| Formula | Space group | Case | Method | Remark | Photon energy at which absorption reaches 1 per μm [eV] |
|---|---|---|---|---|---|
| SrLiN | P42/mmc, #131 | - | r²SCAN with independent particles and rev-vdW-DF2's gap, where absorption reaches 1 per μm | by direct transitions alone, 0.92 eV above the indirect gap | 1.17 |
| SrLi2Na2P2 | R-3m, #166 | - | r²SCAN+rVV10 with independent particles and r²SCAN+rVV10's gap, where absorption reaches 1 per μm | by direct transitions alone, 0.53 eV above the indirect gap | 2.01 |
| Pt2RbSe3 | R-3m, #166 | - | r²SCAN+rVV10 with independent particles and r²SCAN+rVV10's gap, where absorption reaches 1 per μm | - | 1.26 |
| TiThBr8 | I-4, #82 | - | r²SCAN+rVV10 with independent particles and HSE06's gap, where absorption reaches 1 per μm | by direct transitions alone, 0.05 eV above the indirect gap | 2.62 |
| SrBaSbO4 | P1, #1 | - | r²SCAN+rVV10 with independent particles and HSE06's gap, where absorption reaches 1 per μm | by direct transitions alone, 0.75 eV above the indirect gap | 3.05 |
| MoMg3O6 | R3, #146 | gap: HSE06, wavelength: 589, thickness: 500 | r²SCAN with independent particles and HSE06's gap, where absorption reaches 1 per μm | by direct transitions alone, 0.17 eV above the indirect gap | 3.90 |
| W2O5Cl2 | Cmm2 | gap: own, wavelength: 589, thickness: 500 | r²SCAN+U+rVV10 with independent particles and r²SCAN+U+rVV10's gap, where absorption reaches 1 per μm | by direct transitions alone, 0.09 eV above the indirect gap | 2.13 |
| K2SnO2 | P212121 | - | r²SCAN+rVV10 with independent particles and HSE06's gap, where absorption reaches 1 per μm | - | 3.20 |
| WSnO4 | P213, #198 | - | r²SCAN+rVV10 with independent particles and HSE06's gap, where absorption reaches 1 per μm | by direct transitions alone, 0.02 eV above the indirect gap | 4.62 |
| Sc2Ba3O5Te | P4/mmm, #123 | - | r²SCAN with independent particles and G0W0's gap, where absorption reaches 1 per μm | - | 3.73 |
| KPO3 | P21/c, #14 | gap: HSE06, wavelength: 589, thickness: 500 | r²SCAN with independent particles and HSE06's gap, where absorption reaches 1 per μm | 0.62 eV above the gap | 7.92 |
| CdBaAsH | P3m1, #156 | - | r²SCAN with independent particles and r²SCAN's gap, where absorption reaches 1 per μm | - | 1.39 |
| ScRbSe4 | P4/nbm, #125 | - | r²SCAN+rVV10 with independent particles and HSE06's gap, where absorption reaches 1 per μm | by direct transitions alone, 1.38 eV above the indirect gap | 2.30 |
| Mg2Li4ON2 | R3m, #160 | - | r²SCAN+rVV10 with independent particles and HSE06's gap, where absorption reaches 1 per μm | - | 2.61 |
| SnNbCl7 | Cm | - | r²SCAN+rVV10 with independent particles and HSE06's gap, where absorption reaches 1 per μm | - | 2.62 |
| K16Si7O12 | P-43n, #218 | - | r²SCAN with independent particles and HSE06's gap, where absorption reaches 1 per μm | - | 3.59 |
| CuP4S3Br | P-1, #2 | - | r²SCAN+rVV10 with independent particles and HSE06's gap, where absorption reaches 1 per μm | by direct transitions alone, 0.19 eV above the indirect gap | 3.12 |
| SnCs2F6 | P-3m1, #164 | - | r²SCAN with independent particles and HSE06's gap, where absorption reaches 1 per μm | - | 8.21 |
| BiSeBr | Pmn21, #31 | - | r²SCAN+rVV10 with independent particles and r²SCAN+rVV10's gap, where absorption reaches 1 per μm | by direct transitions alone, 0.25 eV above the indirect gap | 1.79 |
| BaSbO3Br | R-3, #148 | - | an independent-particle absorption spectrum (r²SCAN, shifted to HSE06's gap) | by direct transitions alone, 0.08 eV above the indirect gap | 4.24 |
| USrBa2O6 | R-3, #148 | gap: HSE06, wavelength: 589, thickness: 500 | PBEsol with independent particles and HSE06's gap, where absorption reaches 1 per μm | - | 4.79 |
| Pd2KO3 | R-3m, #166 | - | r²SCAN with independent particles and r²SCAN's gap, where absorption reaches 1 per μm | by direct transitions alone, 0.32 eV above the indirect gap | 0.96 |
| Ba5H2O2I4 | Cmcm, #63 | gap: G0W0, wavelength: 355, thickness: 500 | r²SCAN+rVV10 with independent particles and G0W0's gap, where absorption reaches 1 per μm | - | 5.72 |
| CdY4Cl12 | C2/m, #12 | - | r²SCAN+rVV10 with independent particles and HSE06's gap, where absorption reaches 1 per μm | by direct transitions alone, 0.88 eV above the indirect gap | 2.01 |
| RbK2TeO3F | Cm, #8 | gap: HSE06, wavelength: 532, thickness: 500 | r²SCAN with independent particles and HSE06's gap, where absorption reaches 1 per μm | - | 5.18 |
| PdAu2Cl4 | I4/m | - | r²SCAN+rVV10 with independent particles and HSE06's gap, where absorption reaches 1 per μm | by direct transitions alone, 0.41 eV above the indirect gap | 1.54 |
| Sn2SeS | Pmn21 | - | r²SCAN+rVV10 with independent particles and HSE06's gap, where absorption reaches 1 per μm | by direct transitions alone, 0.45 eV above the indirect gap | 1.48 |
| LiCa3SnSb | Pmc21 | gap: G0W0, wavelength: 1064, thickness: 500 | r²SCAN with independent particles and G0W0's gap, where absorption reaches 1 per μm | by direct transitions alone, 0.05 eV above the indirect gap | 1.01 |
| NaMgAlCN2F4 | Pnma, #62 | gap: HSE06, wavelength: 546, thickness: 500 | r²SCAN with independent particles and HSE06's gap, where absorption reaches 1 per μm | 0.91 eV above the gap | 6.73 |
| BaSn2Te2S | Pm | gap: HSE06, wavelength: 589, thickness: 500 | r²SCAN with independent particles and HSE06's gap, where absorption reaches 1 per μm | - | 0.80 |
| SnSb2Te4 | R-3m, #166 | - | r²SCAN+rVV10 with independent particles and HSE06's gap, where absorption reaches 1 per μm | - | 0.62 |
| Na3TlF6 | R3 | gap: HSE06, wavelength: 589, thickness: 500 | r²SCAN with independent particles and HSE06's gap, where absorption reaches 1 per μm | by direct transitions alone, 0.40 eV above the indirect gap | 5.88 |